When ZnO in the P63mc structure containing 8.8×10²⁰ niobium impurities per cubic centimeter on 2.08% of the zinc lattice positions (periodic array of neutral dopants, at the undoped r2SCAN lattice, site symmetry m, no spin-orbit coupling) is calculated with TASK on r2SCAN geometries (remark: the same calculation in HSE06 missed its lab check; another form is close in energy, and other methods may prefer it; dopant states pin the Fermi level, so the carrier count is an estimate), the rise of the absorption edge (undoped host with as many electrons in rigid bands) is 1.429 eV, the optical effective mass (undoped host with as many electrons in rigid bands) is 0.482 m_e and the unscreened plasma energy (undoped host with as many electrons in rigid bands) is 2.03 eV.
When Si-doped InAs (F-43m, 6.25% of As sites substituted, 1.1×10²¹ cm⁻³) (periodically repeated neutral impurity, at the pure host's r2SCAN+rVV10 lattice constants, SOC not included) is calculated with LAK on r2SCAN geometries (remark: the same calculation in HSE06 missed its lab check), the rise of the absorption edge (undoped host with as many holes in rigid bands) is 0.534 eV, the optical effective mass (undoped host with as many holes in rigid bands) is 0.516 m_e and the unscreened plasma energy (undoped host with as many holes in rigid bands) is 1.72 eV.
When β-phase Ga2O3 (C2/m) at a doping level of 1.6×10²¹ cm⁻³ (Ge substituting for 4.17% of the Ga atoms) (r2SCAN cell dimensions of the dopant-free crystal, periodic neutral dopants on 4-coordinate sites with O ligands, local point group m, spin-orbit effects excluded) is calculated with HSE06 on r2SCAN geometries (remark: this method missed its lab check; another form is close in energy, and other methods may prefer it), the rise of the absorption edge (undoped host with as many electrons in rigid bands) is 1.395 eV, the optical effective mass (undoped host with as many electrons in rigid bands) is 0.466 m_e and the unscreened plasma energy (undoped host with as many electrons in rigid bands) is 2.17 eV.
We ran HSE06 on r2SCAN geometries on GaAs (F-43m) with Se on 6.25% of the As sites (1.4×10²¹ cm⁻³) (periodic array of neutral dopants, at the undoped r2SCAN lattice, no spin-orbit coupling) (remark: this method missed its lab check; the sampled k-points may miss some valleys) and found that its rise of the absorption edge (undoped host with as many electrons in jellium) is 0.875 eV, its optical effective mass (undoped host with as many electrons in jellium) is 0.233 m_e and its unscreened plasma energy (undoped host with as many electrons in jellium) is 2.85 eV.
When the P42/mnm phase of SnO2 containing 1.1×10²¹ hydrogen atoms per cm³ in place of 2.08% of its oxygen atoms (neutral dopants in a periodic supercell, undoped r2SCAN lattice parameters, without SOC) is calculated with LAK on r2SCAN geometries (remark: the same calculation in HSE06 missed its lab check), the rise of the absorption edge (undoped host with as many electrons in rigid bands) is 1.445 eV, the optical effective mass (undoped host with as many electrons in rigid bands) is 0.408 m_e and the unscreened plasma energy (undoped host with as many electrons in rigid bands) is 1.97 eV.
We ran TASK on r2SCAN geometries on crystalline germanium (Fd-3m) doped to 1.4×10²¹ cm⁻³ with substitutional arsenic (3.12 atomic percent) (periodically repeated neutral dopants, lattice constants fixed at the undoped r2SCAN values, no SOC, L-point conduction band edge) (remark: the same calculation in HSE06 missed its lab check) and found that its rise of the absorption edge (undoped host with as many electrons in rigid bands) is 0.694 eV, its optical effective mass (undoped host with as many electrons in rigid bands) is 0.194 m_e and its unscreened plasma energy (undoped host with as many electrons in rigid bands) is 3.11 eV.
When crystalline germanium (Fd-3m) doped to 1.4×10²¹ cm⁻³ with substitutional gallium (3.12 atomic percent) (periodically repeated neutral dopants, lattice constants fixed at the undoped r2SCAN values, no SOC, L-point conduction band edge) is calculated with HSE06 on r2SCAN geometries (remark: this method missed its lab check), the rise of the absorption edge is 0.824 eV, the optical effective mass of the holes is 0.313 m_e and the unscreened plasma energy is 2.45 eV.
We ran TASK on r2SCAN geometries on the P42/mnm phase of SnO2 containing 1.1×10²¹ tungsten atoms per cm³ in place of 4.17% of its tin atoms (neutral dopants in a periodic supercell, undoped r2SCAN lattice parameters, without SOC) (remark: the same calculation in HSE06 missed its lab check; dopant states pin the Fermi level, so the carrier count is an estimate) and found that its rise of the absorption edge (undoped host with as many electrons in rigid bands) is 0.876 eV, its optical effective mass (undoped host with as many electrons in rigid bands) is 0.349 m_e and its unscreened plasma energy (undoped host with as many electrons in rigid bands) is 1.40 eV.